| compound | symmetry | experiment | functional | lattice constant a [Å] | lattice constant c [Å] | density [g/cm³] | mean distance to the nearest neighbour [Å] | mean spacing of the layers [Å] |
|---|---|---|---|---|---|---|---|---|
| SiC | P-6m2 | SiC (hexagonal, P63mc): density = 3.21 g/cm³ (293 K) | r2SCAN+rVV10 | 3.079 | 6.828 | 2.376 | 1.778 | 3.414 |